[HSE06 hybrid DFT] O vacancy with 2 H atoms added near the interface between SiO2 and the polar faces of GaN, N-face (000-1) GaN/a-SiO2 interface 2, 1.4 Å into the SiO2 (remark: one site in one model; a metastable level; includes a wider rearrangement of the stack; this method missed its lab check): thermodynamic charge-state transition energy (+2/+1) from the valence band top of GaN = 2.91 eV